DFT results

Compound & Space group & Method & Result \\
\hline
Zn4Ru3Ni9Ba7KGeAs15 & Pmm2 & DFT-r2SCAN & shear elastic modulus 29 GPa; Young's modulus 76 GPa \\
niobium vanadium oxide (Nb2VO3) & P4/mmm & DFT-PBEsol & B_0 260 GPa \\
Ta2Te2O11 & C2/c & DFT-HSE06 & mean atomic volume 11.8 Å³/atom \\
Rb2PtSn3 & P-62m & r²SCAN+rVV10 & mean atomic volume 36.1 Å³/atom \\